First-principles data

We ran r2SCAN+rVV10 on a free-standing (111) film of 5 cation layers cut from cubic P-43m HfO2 (with 2 H2O taken up on each face per 44 Å² cell) (remark: not checked against measurements; the film left that phase as it relaxed, and what it became depends on the search; sensitive to the arrangement of H) and found that its mean bond length in cation layer 1 (counted from the face with the higher vacuum level) is 2.113 Å, its mean bond length in cation layer 2 (counted from the face with the higher vacuum level) is 2.115 Å, its mean bond length in cation layer 3 (counted from the face with the higher vacuum level) is 2.113 Å, its mean bond length in cation layer 4 (counted from the face with the higher vacuum level) is 2.108 Å and its mean bond length in cation layer 5 (counted from the face with the higher vacuum level) is 2.105 Å.
We ran r2SCAN+rVV10 on an isolated slab with 4 metal-atom layers built from bulk ferroelectric Pca21 ZrO<sub>2</sub> in the (001) orientation (polar axis along c, 2 × (O → 2 F) per face per 27 Å² cell, face polarity as cut) (remark: not checked against measurements; the film left that phase as it relaxed, and what it became depends on the search) and found that its mean bond length in cation layer 1 (counted from the polarization's positive face) is 2.096 Å, its mean bond length in cation layer 2 (counted from the polarization's positive face) is 2.130 Å, its mean bond length in cation layer 3 (counted from the polarization's positive face) is 2.130 Å and its mean bond length in cation layer 4 (counted from the polarization's positive face) is 2.096 Å.
When a slab model of the monoclinic Hf<sub>0.5</sub>Zr<sub>0.5</sub>O<sub>2</sub> (010) surface (P21/c, free-standing, 6 cation layers) (alternating planes of hafnium and zirconium, uptake of 1 HF per 27 Å² cell on each face) is calculated with r2SCAN+rVV10 (remark: not checked against measurements), the mean bond length in cation layer 1 (counted from the surface, mean of both faces) is 2.109 Å, the mean bond length in cation layer 2 (counted from the surface, mean of both faces) is 2.132 Å and the mean bond length in cation layer 3 (counted from the surface, mean of both faces) is 2.135 Å.